Calculated properties

* LiAlF4 [#14], temperature: 300: r²SCAN share of the heat-carrying phonons' scattering that is by four-phonon collisions at 300 K by the Boltzmann equation in r2SCAN 10 %, free path beyond which half of the heat is carried at 300 K by the Boltzmann equation in r2SCAN 9.9 nm